DFT-HSE06 run on rhombohedral bismuth ferrite finished: calculated E_gap = 3.55 eV
DFT-HSE06 run on Na₂GeS₃ in P1̄ finished: calculated E_gap = 3.39 eV
DFT-r2SCAN run on Bi₂O₂(SO₃) in Pc finished: calculated E_gap = 3.24 eV
r²SCANh run on LiCaAlN₂ in P2₁/c finished: calculated E_gap = 3.99 eV
HSE06+D3 run on Ag₂BeGeTe₄ in I4̄ finished: calculated E_gap = 1.12 eV
DFT-HSE06 run on ordered CdSe₀.₈₇₅S₀.₁₂₅ in F4̄3m finished: calculated E_gap = 1.52 eV
DFT-HSE06 run on CaZnSi₃O₈ in P1̄ finished: calculated E_gap = 6.08 eV
DFT-r2SCAN run on palladium monosilicide in P2₁3 finished: calculated E_gap = 0.00 eV [lab value: PdSi (B31, Pnma): band gap 0 eV (a metal, no gap)]